Calculated properties

Task: estimate the rev-vdW-DF2 result for VSn<sub>2</sub>Se<sub>6</sub> (vanadium tin selenide) (C2/m) (uniaxial strain ε = +3% along [010]).
Answer: near-Fermi-level density of states (DOS, window half-width ≈ 0.2 eV) 0.595 states/eV per atom, spin polarization ratio near the Fermi energy 50.83 %, largest on-site spin moment 0.987 μ_B, strain energy 4.010 meV per atom and stress along the uniaxial loading direction (positive for tension) 1.683 GPa

Q: What does DFT (PBEsol) give for MoRh<sub>2</sub> intermetallic (I4/mmm)?
A: The near-Fermi-level density of states (DOS, window half-width ≈ 0.2 eV) is 0.816 states/eV per atom, the Fermi-surface average of v<sub>F</sub> is 5.309 10⁵ m/s, the Hill shear modulus is 139.3 GPa, the E<sub>Hill</sub> is 358.8 GPa, the C11 is 507.4 GPa and the C12 is 120.8 GPa.